Calculated properties

Q: What does r²SCAN+rVV10 give for Pca2₁ ZrO2:N (3.12% anion-site substitution, 1.56% of O sites vacant for charge compensation) ((001) film, ε_biaxial = -2%, Zr32O61N2 per cell)?
A: The mean Bader charge of O is -1.34 e and the mean Bader charge of N is -1.69 e.

Task: estimate the r2SCAN result for Nb on Al's site in InAl3P4 (space group P-43m) (an ordered alloy) (remark: the spin is unsure).
Answer: unpaired electrons (charge +2) 0.0, unpaired electrons (charge +1) 1, unpaired electrons (charge 0) 2, unpaired electrons (charge -1) 3, local moment on the Nb atom (charge +1, in its PAW sphere) 0.73 μB and local moment on the Nb atom (charge 0, in its PAW sphere) 1.30 μB

Task: estimate the HSE06-D3(BJ)//r²SCAN+rVV10 result for the ligand transfer F* + SiHCl(CH3)2 → H* + SiFCl(CH3)2, which hands H to a top Al atom (originally bonded to 4 F and 2 O) on amorphous AlOF (1.39 nm² cell) (remark: r2SCAN+rVV10 missed its lab check on barriers; a lower path may exist; one site of one small amorphous model; the barrier may be largely the molecule's release from another site; the starting site has a lower form).
Answer: activation barrier (from the adsorbed state) 1.86 eV, transition-state energy (relative to the separated reactants) 0.93 eV and reverse barrier (from the adsorbed products) 0.33 eV

Q: What does r²SCAN on r²SCAN+rVV10 geometries give for the reaction Sc-O + HF → Sc-F + H-O of one molecule with one Sc-O bond in amorphous Sc2O3 (at one 2.03 Å bond picked as typical, with the attacked Sc bonded to 6 O, and the leaving O to 4 Sc at angles of 92°, 98° and 119° to the bond) (remark: the same calculation in r2SCAN+rVV10 missed its lab check on reaction energies; a learned potential made the glass; other bonds change too; the search is unsure in glasses with a metal; the molecule falls apart with no barrier; the attacked bond doesn't fully break; includes a lasting rearrangement of the glass)?
A: The reaction energy (from the free gas and the empty glass, negative if favourable) is 0.02 eV.

Q: What does LAK on r²SCAN geometries give for an O atom (bonded to 3 Ga at 1.84 to 1.94 Å) in a-In-Ga-O (cation ratio In:Ga = 1:1) (pristine, quenched model 8) (remark: such values missed their lab check; a learned potential made the glass)?
A: The quadrupole coupling C_Q of ¹⁷O is 4.37 MHz.

Q: What does LC-ωPBE-D3(BJ)/SMD//B3LYP-D4 give for the breaking of the Ge-O bond in a cluster model of GeO, Ge(OH)-OGeOH, on reaction with HF2⁻ in the aqueous phase (1 M etchant, 3 more waters treated explicitly, associative channel) (remark: this method missed its lab check; no saddle was found, so a constrained structure stands in for it; in ωB97M-V/SMD it lies below a neighboring minimum, so is no barrier from that side)?
A: The Gibbs energy of the first transition state relative to the separated reactants (Ge-F forms and H transfer, 25 °C) is 28.0 kJ/mol.

Q: What does transition-state theory on HSE06-D3(BJ)//r²SCAN+rVV10 with a CCSD(T) cluster correction give for the etch step (*Si)(*SiH)Si(OH)2 + HF(g) → (*Si)SiF(OH)2 + *SiH2 (HF breaking the Si-Si chain bond; once the site has reacted with 1 H2O) on H-Si(110) surface with each top Si atom singly terminated (1.25 nm² surface cell) (remark: r2SCAN+rVV10 missed its lab check on barriers)?
A: The log10 of the rate of crossing the barrier in s⁻¹ (from the gas at 1 Torr, per free site, 25 °C) is -20.8, the log10 of the rate of crossing the barrier in s⁻¹ (from the gas at 1 Torr, per free site, 250 °C) is -10.7, the log10 of the rate of crossing the barrier in s⁻¹ (from the gas at 1 Torr, per free site, 600 °C) is -5.3, the log10 of the rate constant of crossing the barrier in s⁻¹ (from the adsorbed state, 25 °C) is -17.8, the log10 of the rate constant of crossing the barrier in s⁻¹ (from the adsorbed state, 250 °C) is -4.8 and the log10 of the rate constant of crossing the barrier in s⁻¹ (from the adsorbed state, 600 °C) is 2.2.

Task: estimate the PBEsol (partly with r²SCAN force constants) + T-matrix result for interstitial Zn (Zn_{i}) in wurtzite aluminum nitride (uncharged) (remark: not checked against measurements).
Answer: lowest resonant phonon-scattering frequency (sharp or broad, from the scattering phase shifts) 2.6 THz